First-principles data

| compound | space group | system | functional | remark | formation energy [eV] |
|---|---|---|---|---|---|
| GaNi2Mg3 | Fd-3m, No. 227 | neutral Mg-on-Ni antisite defect (Mg_Ni), 24-atom cell, chemical potentials of the pure elements | DFT-r2SCAN | - | 1.15 |
| W2SeTe3 | P-6m2, No. 187 | neutral Se-on-Te antisite defect (Se_Te) (site 2 of 3), 48-atom cell, chemical potentials of the pure elements | rVV10 | - | -0.71 |
| Al3GaSb4 | Pmm2, No. 25 | neutral Sb-on-Al antisite defect (Sb_Al) (site 2 of 2), 32-atom cell, chemical potentials of the pure elements | DFT-PBEsol | - | 1.66 |
| Nb8AsP7 | Amm2, No. 38 | neutral Nb vacancy defect (Vac_Nb) (site 4 of 6), 32-atom cell, chemical potentials of the pure elements | DFT-r2SCAN | - | 4.46 |
| Mn2Na3SbO6 | C2/m, No. 12 | neutral Mn vacancy defect (Vac_Mn), 48-atom cell, chemical potentials of the pure elements | r2SCAN+rVV10 | - | 2.48 |
| Pd4Ti | I4/m, No. 87 | neutral Ti-on-Pd antisite defect (Ti_Pd), Pd-rich environment, 30 atoms per supercell | DFT-HSE06 | doubtful: it includes the strain energy of another functional's geometry | 1.79 |
| Au2MgO4 | C2/c, No. 15 | neutral Mg-on-Au antisite defect (Mg_Au), 28-atom cell, chemical potentials of the pure elements | optPBE-vdW | doubtful: it includes the strain energy of another functional's geometry | -3.62 |
| In5AlP3As3 | P1 | neutral In vacancy (site 3 of 5), 24-atom cell, from the pure elements | DFT-PBEsol | - | 3.58 |